DFT results

r2SCAN predicts that an O vacancy with added S near the interface of amorphous HfO2 on amorphous In2O3 (2.4 Å into the amorphous In2O3 from interface 1) (remark: one site in one model; one charge is only metastable; the glass itself may hold the carrier; the passivant doesn't stay bonded at the defect; a nearby site is lower; a lower state of another sort isn't counted; includes a wider rearrangement of the stack; the same calculation in HSE06 missed its lab check) has a +6/+5 trap level above the valence band edge of amorphous In2O3 of 1.70 eV and a +6/+4 trap level above the valence band edge of amorphous In2O3 of 1.16 eV.